Computed values

We ran rMS-RPBEl on BaP3 (space group P2_1/c, No. 14) (remark: doubtful) and found that its average electron effective mass is 0.82 m_e.
When MgC2 (space group P42/mnm) (+1.5% biaxial strain in the (100) plane) is calculated with GGA-PBEsol, the average electron effective mass is 0.43 m_e.
We ran r2SCAN+D3(BJ) on C16H12Te2 (space group P2_1/c, No. 14) (remark: doubtful) and found that its average electron effective mass is 6.99 m_e.
When chalcopyrite zinc silicon phosphide (+0.8% equibiaxial strain in (001)) is calculated with mBJ, the average electron effective mass is 0.40 m_e. Experimentally, unstrained ZnSiP2 (I-42d) has an electron mass of 0.4 m_e (single crystal).
When Pb2SnSTe2 (space group P-3m1, No. 164) is calculated with mBEEF, the average electron effective mass is 0.15 m_e.
We ran HSE on NbRb3O4 (space group I-42m, No. 121) (+3% equibiaxial strain in (100)) and found that its average electron effective mass is 0.59 m_e.
We ran GGA-PBEsol on Zn2Cd2MgO5 (space group Cc, No. 9) and found that its average electron effective mass is 0.11 m_e.
We ran LAK on CrGe2 (space group P6_222, No. 180) (remark: doubtful) and found that its average electron effective mass is 2.40 m_e.
We ran r²SCAN on herzenbergite (tin monosulfide) (-1.6% equibiaxial strain in (001)) and found that its average electron effective mass is 0.31 m_e. As measured, unstrained SnS (orthorhombic, Pnma) has an electron mass of 0.45 m_e (density-of-states).
When C3H6N8 (space group P-1, No. 2) (P = 3 GPa) is calculated with HSE06+D3(BJ), the average electron effective mass is 3.60 m_e.
We ran GGA-PBEsol on NiCa4S6 (space group R-3c, No. 167) (remark: doubtful: the gap is so narrow that the bands may be inverted) and found that its average electron effective mass is 0.37 m_e.
When IrAsTe (space group Pca21) (-1.5% uniaxial strain along [010]) is calculated with GGA-PBEsol, the average electron effective mass is 0.64 m_e.
We ran GGA-PBEsol on Ga2Ba2O5 (space group Imma, No. 74) and found that its average electron effective mass is 0.21 m_e.
We ran mBJ on VTaSc2O8 (space group Amm2, No. 38) (remark: doubtful) and found that its average electron effective mass is 2.44 m_e.
We ran LDA on NbLu3O7 (space group Pnma, No. 62) (remark: doubtful) and found that its average electron effective mass is 2.99 m_e.
We ran BLYP on anti-La2O3-type magnesium nitride (+3% equibiaxial strain in (11-20)) and found that its average electron effective mass is 0.16 m_e.
We ran PBEsol+D3 on Ga7InSe7S (space group P3m1, No. 156) (P = 1.5 GPa) and found that its average electron effective mass is 0.11 m_e.
We ran r2SCAN+D3(BJ) on C18H4F4N4Se4 (space group P-1, No. 2) (in the unit cell of C18H4F4N4S4) (remark: doubtful) and found that its average electron effective mass is 1.64 m_e.
When GaCd2AgTe4 (space group I-42m, No. 121) is calculated with AK13, the average electron effective mass is 0.17 m_e.
When CsH5P2O8 (space group P-1) (+3% biaxial strain in the (100) plane) is calculated with r²SCAN, the average electron effective mass is 0.51 m_e.
When Zn2SrTl2S4 (space group C2/m, No. 12) is calculated with vdW-DF2, the average electron effective mass is 0.25 m_e.
We ran GGA-PBEsol on Zn2MgCd3Se5Te (space group Cm, No. 8) (sheared by +2.25% between the [100] and [010] axes) and found that its average electron effective mass is 0.08 m_e.
When MnTl2SiS4 (space group I-42m, No. 121) is calculated with HISS, the average electron effective mass is 0.29 m_e.
When ordered Si0.5Ge0.5S2 (space group I-4, No. 82) (-3% biaxial strain in (100), no Poisson relaxation) is calculated with r²SCAN, the average electron effective mass is 0.77 m_e.
We ran GLLB-SC on Al4Ga3InN8 (space group P3m1, No. 156) (P = 6 GPa) and found that its average electron effective mass is 0.36 m_e.
When C4H20B4I2N2O6 (space group P-1, No. 2) (P = 3 GPa) is calculated with rev-vdW-DF2 (remark: doubtful), the average electron effective mass is 7.33 m_e.
When CdI2-type silicon disulfide (P = 8 GPa) is calculated with r2SCAN-L, the average electron effective mass is 0.35 m_e.
We ran HSE06+D3(BJ) on C14H4S12 (space group P-1, No. 2) (+2.4% equibiaxial strain in (010)) and found that its average electron effective mass is 2.62 m_e.
When Zn4P6N12S (space group I-43m, No. 217) (-4.5% strain along [111], no Poisson relaxation) is calculated with r²SCAN, the average electron effective mass is 2.54 m_e.
We ran v2-sregTM on As2S2Se (space group R3m) (on the lattice of Sb2S2Se) and found that its average electron effective mass is 0.19 m_e.
We ran BEEF-vdW on LuRbTe2 (space group P6_3/mmc, No. 194) and found that its average electron effective mass is 0.50 m_e.
When CrAlF6 (space group Fm-3m) is calculated with GGA-PBEsol, the average electron effective mass is 1.39 m_e.